r2SCAN on r2SCAN+rVV10 geometries predicts that a surface Cu atom (bonded to 9 Cu, and to I of the adsorbate; level with the adsorbate-free surface's top heavy atom; one of 5 alike) beside reacted SiH2I2 (split into H2ISi (on Cu) and I (on Cu)) on clean Cu(111) (areal coverage of 1.14 per square nanometer) (remark: other products may be lower) has a Bader atomic charge q(Cu) in the electronic ground state of 0.06 e, a final-state Bader charge of Cu, including the core-hole charge of 0.56 e and a max–min spread in initial-state Cu 2p3/2 chemical shifts among like atoms of 0.17 eV.